Simulation summary

compound & space group & case & functional & remark & highest-frequency Γ mode without LO–TO splitting [cm⁻¹] \\
\hline
CuAu-ordered CuAlSe2 & P-4m2 & +1.6% uniaxial strain along [110], other dimensions held & LDA & without LO-TO splitting & 376 \\
hexagonal close-packed nickel & - & +4.5% shear deformation between [1$\bar{1}$00] and [11$\bar{2}$0] & r2SCAN & without LO-TO splitting & 289 \\